[PBEsol+D3(BJ)] Ga₄PN₃ [P-43m] (remark: doubtful: it includes the strain energy of another functional's geometry): excess enthalpy over a mechanical mixture of F-43m GaN and F-43m GaP = 205.2 meV atom⁻¹